Simulation summary

1. Hf₃MgN (Cmcm, #63): r2SCAN computed band gap 0.00 eV
2. CuNb₃S₆Sn (P6₃, #173): HSE06 computed band gap 0.35 eV